Computed values

gas-phase dissociation IrCp(cod)⁻ → IrCp⁻ + cod, cod: 1,5-cyclooctadiene | ωB97M-V//ωB97X-D3(BJ) (remark: not checked against measurements; the ion is at best metastable) | dissociation energy (T = 0 K): 3.31 eV